Compound & Symmetry & System & Functional & Remark & Result \\
\hline
pristine Ru(0001) slab & - & band of the symmetric Ru-O stretch of OH bonded to three Ru (one mode per cell) at the reacting site after the step H2O → OH* + H* (H2O dissociates at a bond to H), cell covering 1.0 square nanometres & PBEsol & not checked against measurements; the product may have lower forms & IR intensity per cell with the field normal to the surface 1.5 km/mol \\
wurtzite GaN & P63mc & Mg on Ga's site next to Zn on Ga's site, charge -1, spin 1/2, about C1 symmetry, nucleus: Mg with 4 N at 2.01 to 2.10 Å, part of the defect, 2.1 Å from the atom with the most spin & r2SCAN on HSE06 geometries & the isotropic part lacks core polarization & isotropic hyperfine constant a(²⁵Mg) 2.80 MHz; b(²⁵Mg) = (A∥ − a)/2 -0.96 MHz \\